Task: estimate the PBEsol result for TiVMoN3 (space group P3m1).
Answer: formation energy from the elements -1.2 eV/atom

Task: estimate the PBEsol result for K2SbNbO6 (space group P4/mmm).
Answer: V/N 13 Å³ per atom